DFT results

formula, symmetry, case, theory, remark, result
reduced-density amorphous InGaZnO4 (ρ = 5.53 g cm⁻³), -, "O atom (bonded to 2 In and 1 Ga at 1.83 to 2.13 Å), pristine, quenched model 2", r2SCAN with semicore states, such values missed their lab check; a learned potential made the glass, C_Q (e²qQ/h) of ¹⁷O 4.37 MHz
*SiH4 → *SiH3 + *H on Mo(110) predosed with fluorine to 10.7 atoms nm⁻², -, surface cell area 1.12 nm², RPBE//rev-vdW-DF2, "not checked against measurements; the layer rearranges into a higher form than its reference, and a lower one may exist; an adsorbed state may be short-lived; it may split as it lands; the layer has a lower arrangement that the search missed", reaction energy for separately adsorbed reactants and products -1.21 eV
BuSH adsorbed on bare Ir(111), -, "coverage 0.98 per nm², intact", r2SCAN+rVV10, -, "shortest S_ads–Ir_surf bond distance 2.31 Å; largest C-H bond length change, adsorbed minus free molecule 0.018 Å; largest S-C bond length change, adsorbed minus free molecule 0.018 Å; largest S-H bond length change, adsorbed minus free molecule 0.011 Å"
beta-Si3N4, P63/m, "O on N's site, on the N site with 3 Si neighbours at a mean 1.73 Å, net spin 0 μB at charge +1 and 1 μB at charge 0", HISS, one charge is never the lowest (negative U); such values missed their lab check, "vertical optical ionization energy, electron to the conduction band, initial charge state 0 4.79 eV; E_em for hole capture at q = 0 (vertical, if radiative) 1.84 eV"